[r²SCAN] CdBa2TeO6 (R-3, No. 148), biaxial ε∥ = +3.6%, (0001) plane: atomic volume = 15 Å³ per atom